Computed values

At the ωB97M-V//ωB97X-D3(BJ) level, the gas-phase ion-pair formation e⁻ + GeMe3(OtBu) → GeMe3⁺ + OtBu⁻ + e⁻ (remark: not checked against measurements) shows a thermochemical threshold Eth(0 K) of 8.48 eV.

According to PBE0-D3(BJ)//ωB97X-D3(BJ), gas-phase negative ion formation via e⁻ + TaClBr₂ → TaClBr⁻ + Br (remark: not checked against measurements; a ground state's spin is unsure) has a thermochemical threshold Eth(0 K) of 2.70 eV.

At the CCSD(T)//ωB97X-D3(BJ) level, the process ClO₂(g) + e⁻ → ClO(g) + O⁺(g) + 2e⁻ (remark: not checked against measurements) shows a thermochemical threshold Eth(0 K) of 15.92 eV.

According to PBE0-D3(BJ)//ωB97X-D3(BJ), the gas-phase dissociative ionization e⁻ + i-C3F7CN → i-C3F7⁺ + CN + 2 e⁻ (parent molecule: heptafluoroisobutyronitrile) has a thermochemical threshold Eth(0 K) of 14.72 eV.

At the PBE0-D3(BJ)//ωB97X-D3(BJ) level, the gas-phase ion-pair formation e⁻ + ZnH(tBu) → Zn(tBu)⁺ + H⁻ + e⁻ (remark: not checked against measurements) shows a thermochemical threshold Eth(0 K) of 9.00 eV.

At the PBE0-D3(BJ)//ωB97X-D3(BJ) level, gas-phase negative ion formation via e⁻ + HNiPr₂ → NiPr₂⁻ + H (parent molecule: diisopropylamine) (remark: not checked against measurements) shows a thermochemical threshold Eth(0 K) of 3.18 eV.

According to B2GP-PLYP-D3(BJ)//ωB97X-D3(BJ), the gas-phase dissociative electron attachment e⁻ + RuCpMe(CO) → RuCp(CO) + CH3⁻ (remark: not checked against measurements) has a thermochemical threshold Eth(0 K) of 2.65 eV.

At the r2SCAN-D4//ωB97X-D3(BJ) level, the gas-phase dissociative ionization e⁻ + PH2(tBu) → PH2⁺ + tBu + 2 e⁻ (remark: not checked against measurements) shows a thermochemical threshold Eth(0 K) of 12.57 eV.

According to r2SCAN-D4//ωB97X-D3(BJ), the gas-phase dissociative ionization e⁻ + Al(OEt)2 → Al(OEt)⁺ + OEt + 2 e⁻ (remark: not checked against measurements; a structure keeps a stray imaginary mode) has a thermochemical threshold Eth(0 K) of 11.16 eV.

According to CCSD(T)//ωB97X-D3(BJ), the gas-phase dissociative ionization e⁻ + GaMe2(SMe) → GaMe2⁺ + SMe + 2 e⁻ (remark: not checked against measurements) has a thermochemical threshold Eth(0 K) of 9.61 eV.

According to CCSD(T)//ωB97X-D3(BJ), the electron-induced breakup of a free Au(N₂) molecule into atomic gold, the N₂⁺ cation and 2 outgoing electrons (remark: not checked against measurements) has a thermochemical threshold Eth(0 K) of 15.57 eV.

At the B2GP-PLYP-D3(BJ)//ωB97X-D3(BJ) level, the gas-phase dissociative electron attachment e⁻ + SeH(NMe2) → SeH + NMe2⁻ (remark: not checked against measurements) shows a thermochemical threshold Eth(0 K) of 1.54 eV.

At the CCSD(T)//ωB97X-D3(BJ) level, the gas-phase electron–SnF(NH₂)₂ collision process yielding the Sn(NH₂)₂⁺ fragment ion, a neutral F atom and 2 free electrons (remark: not checked against measurements) shows a thermochemical threshold Eth(0 K) of 11.66 eV.

According to B2GP-PLYP-D3(BJ)//ωB97X-D3(BJ), the gas-phase dissociative electron attachment e⁻ + nOctSH → CH3CH2CH2CH2CH2CH2CH2CHSH + H⁻ (parent molecule: 1-octanethiol) (remark: not checked against measurements) has a thermochemical threshold Eth(0 K) of 3.37 eV.

At the PBE0-D3(BJ)//ωB97X-D3(BJ) level, the gas-phase dissociative ionization e⁻ + Cu(nacnac)(CO) → Cu(nacnac)⁺ + CO + 2 e⁻ (nacnac: N,N'-dimethyl-2,4-pentanediiminato) (remark: not checked against measurements) shows a thermochemical threshold Eth(0 K) of 8.07 eV.

According to r2SCAN-D4//ωB97X-D3(BJ), the EI fragmentation of gaseous Sn(O₂CH) to Sn⁺ (Sn(O₂CH) + e⁻ → Sn⁺ + O₂CH + 2e⁻) (remark: not checked against measurements) has a thermochemical threshold Eth(0 K) of 11.20 eV.

According to ωB97M-V//ωB97X-D3(BJ), the gas-phase dissociative electron attachment e⁻ + Cl2O → ClO + Cl⁻ (remark: not checked against measurements) has a thermochemical threshold Eth(0 K) of -2.13 eV.

According to r2SCAN-D4//ωB97X-D3(BJ), the gas-phase ion-pair formation e⁻ + HNEtMe → C2H5⁻ + NHMe⁺ (rearranged) + e⁻ (parent molecule: ethylmethylamine) (remark: not checked against measurements) has a thermochemical threshold Eth(0 K) of 9.69 eV.

At the r2SCAN-D4//ωB97X-D3(BJ) level, the formation of the WCl₄⁺/OH⁻ ion pair in electron collisions with free WCl₄(OH) molecules (remark: not checked against measurements) shows a thermochemical threshold Eth(0 K) of 9.95 eV.

According to PBE0-D3(BJ)//ωB97X-D3(BJ), the gas-phase dissociative ionization e⁻ + EtCOOH → CH2C(O)OH⁺ (rearranged) + CH3 + 2 e⁻ (parent molecule: propionic acid) has a thermochemical threshold Eth(0 K) of 11.94 eV.

At the PBE0-D3(BJ)//ωB97X-D3(BJ) level, the gas-phase dissociative ionization e⁻ + InH2(hmds) → InH2 + hmds⁺ (rearranged) + 2 e⁻ (hmds: bis(trimethylsilyl)amido) (remark: not checked against measurements) shows a thermochemical threshold Eth(0 K) of 8.98 eV.

According to ωB97M-V//ωB97X-D3(BJ), the process e⁻ + PtCl(CO) → PtCl⁻ + CO (DEA, gas phase) (remark: not checked against measurements) has a thermochemical threshold Eth(0 K) of 0.41 eV.

At the CCSD(T)//ωB97X-D3(BJ) level, the gas-phase dissociative ionization e⁻ + BEt → B + C2H5⁺ + 2 e⁻ (remark: not checked against measurements) shows a thermochemical threshold Eth(0 K) of 11.78 eV.

At the r2SCAN-D4//ωB97X-D3(BJ) level, the gas-phase dissociative electron attachment e⁻ + MeCN → CN⁻ + CH3 (parent molecule: acetonitrile) (remark: not checked against measurements) shows a thermochemical threshold Eth(0 K) of 1.30 eV.

At the r2SCAN-D4//ωB97X-D3(BJ) level, the gas-phase ion-pair formation e⁻ + Ti(vinyl)Cl3 → Ti(vinyl)Cl2⁺ + Cl⁻ + e⁻ (remark: not checked against measurements) shows a thermochemical threshold Eth(0 K) of 8.33 eV.

At the r2SCAN-D4//ωB97X-D3(BJ) level, the gas-phase dissociative ionization e⁻ + V(iPr)Cl3 → V(iPr)Cl2⁺ + Cl + 2 e⁻ (remark: not checked against measurements) shows a thermochemical threshold Eth(0 K) of 11.39 eV.

According to r2SCAN-D4//ωB97X-D3(BJ), the electron-induced dipolar dissociation of gaseous WFCl₄ into F⁻ and WCl₄⁺ (remark: not checked against measurements) has a thermochemical threshold Eth(0 K) of 9.17 eV.

According to ωB97M-V//ωB97X-D3(BJ), the gas-phase dissociative electron attachment e⁻ + GeCl3(OtBu) → GeCl3⁻ + OtBu (remark: not checked against measurements) has a thermochemical threshold Eth(0 K) of -0.20 eV.

At the ωB97M-V//ωB97X-D3(BJ) level, the electron-induced dipolar dissociation of gaseous WCl₅(OH₂) into Cl⁻ and WCl₄(OH₂)⁺ (remark: not checked against measurements) shows a thermochemical threshold Eth(0 K) of 6.80 eV.

According to ωB97M-V//ωB97X-D3(BJ), the process TaF₂(OH)(g) + e⁻ → TaF(OH)(g) + F⁺(g) + 2e⁻ (remark: not checked against measurements; a ground state's spin is unsure) has a thermochemical threshold Eth(0 K) of 24.20 eV.

According to B2GP-PLYP-D3(BJ)//ωB97X-D3(BJ), the gas-phase electron–IrOF₄ collision process yielding the IrF₄⁺ fragment ion, a neutral O atom and 2 free electrons (remark: not checked against measurements; a ground state's spin is unsure) has a thermochemical threshold Eth(0 K) of 14.89 eV.

At the CCSD(T)//ωB97X-D3(BJ) level, the Cl⁻ + I channel in DEA to gaseous ICl (remark: not checked against measurements) shows a thermochemical threshold Eth(0 K) of -1.49 eV.